DFT results

compound	symmetry	case	functional	result
Sc2Pt9Ge	P4/mmm	-	r2SCAN	electrons per atom (filled shells, Ge 4p) 2.6; band centre from the Fermi level (filled shells, Ge 4p) -5.42 eV
orthorhombic La1 Rh2 Sn1	Pmmn, No. 59	-	r2SCAN	states at the Fermi level per eV per atom of its element (La 5d) 0.31; states at the Fermi level per eV per atom of its element (La 4f) 0.051; states at the Fermi level per eV per atom of its element (Rh 4d) 0.48; states at the Fermi level per eV per atom of its element (Sn 5s) 0.019; states at the Fermi level per eV per atom of its element (Sn 5p) 0.47
hexagonal Pt1 Sc1 Sn1	P-62c, No. 190	tin-119 Mössbauer spectra	r2SCAN	isomer shift against CaSnO3 or SnO2 (Sn) 1.60 mm/s; quadrupole splitting (Sn) 0.85 mm/s; field gradient Vzz (Sn) -9.42 ×10²¹ V/m²; field gradient's asymmetry (Sn) 0.77
triclinic C18H28FeN14O2Se2	P-1, No. 2	-	r2SCAN+rVV10	mean Bader charge (Fe) 1.35 e; mean Bader charge (C) 0.63 e; mean Bader charge (O) -1.23 e; mean Bader charge (N) -1.03 e; mean Bader charge (H) 0.16 e; mean Bader charge (Se) -0.07 e